When the reaction CH₃CH(CH₃)OH* → CH₃C(CH₃)OH* + H* on Ru(0001) precovered with 1.3 DMBD per nm² (1.59 nm² cell, dmbd: 2,3-dimethylbutadiene) is calculated with RPBE//rev-vdW-DF2 (remark: the clean surface's cell may differ in width), the energy of the transition state less that on the clean surface, both relative to the gas is 0.17 eV.
When the reaction MoHCp(CO)3* + O* → MoHCp(CO)2* + CO2* on Mo(110) precovered with 11.4 O per nm² (1.75 nm² cell) is calculated with RPBE//rev-vdW-DF2 (remark: the layer has a lower arrangement that the search missed; the barrier may be far too high, as the path may not begin at the reactant's lowest pose; the layer rearranges into a higher form than its reference, and a lower one may exist; the clean surface's cell may differ in width; the clean surface's value is doubtful), the energy of the transition state less that on the clean surface, both relative to the gas is 4.42 eV.
When the reaction Rh(EtCp)(chd)* + O* → Rh(cyclo[C(CHCH3)CHCHCHCH])(chd)* + OH* on Rh(111) precovered with 7.6 O per nm² (1.57 nm² cell, chd: 1,3-cyclohexadiene) is calculated with optB88-vdW//rev-vdW-DF2 (remark: the same calculation in rev-vdW-DF2 missed its lab check on clean surfaces' barriers; the layer has a lower arrangement that the search missed; the layer rearranges into a lower form than its reference; the search may have missed a lower arrangement of the layer; it binds differently on the clean surface; the clean surface's cell may differ in width), the energy of the transition state less that on the clean surface, both relative to the gas is 0.72 eV.